First-principles data

| crystal | space group | system | method | calculated band gap [eV] | expt. |
|---|---|---|---|---|---|
| HgSbP | Cm, no. 8 | uniaxial [010] strain of -1.6% | HSE06+D3(BJ) | 0.00 | - |
| orthorhombic SnSe | Pnma, no. 62 | under +6.75% shear between [010] and [100] | r²SCANh | 1.24 | unstrained SnSe (orthorhombic, Pnma): band gap = 0.9 eV |